SrLi2Y3S6 [C2/m] / r2SCAN+SOC / mean atomic volume 22 A^3/atom
ZrSiC2 [P3m1, #156], under biaxial strain of -1.5% in the (0001) plane / HSE06@PBE / computed minimum direct band gap 0.714 eV